{"formula": "amorphous TiO2 with 4.1 OH per nm²", "case": "reaction O-H* + SiMe3(NMe2) → O-SiMe3* + HNMe2 (SiMe3(NMe2) = (dimethylamino)trimethylsilane), 1.46 nm² cell, gas at 10 Pa", "xc": "transition-state theory on r2SCAN+rVV10", "remark": "this method missed its lab check on sticking probabilities; one patch of a glass that a learned potential made", "Arrhenius parameter E_a for the rate constant from the adsorbed state at 250 °C [eV]": 0.46, "log10 of the attempt frequency for reaction from the adsorbed state in s⁻¹ at 250 °C": 12.7, "log10[k(250 °C)/s⁻¹] for the adsorbed precursor state reacting": 8.3, "log10 of the reverse rate constant in s⁻¹ at 250 °C": 2.7, "log10 γ (γ = reaction probability per collision) at 250 °C": -0.6}
{"formula": "the aqueous reaction HF + GeH3(GeH3) → GeH3F + GeH4", "case": "undissociated molecules at 1 mol/L in pure water, no explicit solvent", "xc": "ωB97M-V/C-PCM//B3LYP-D4", "remark": "checked against only a few measurements", "ΔG at 25 °C [kJ/mol]": -23.3}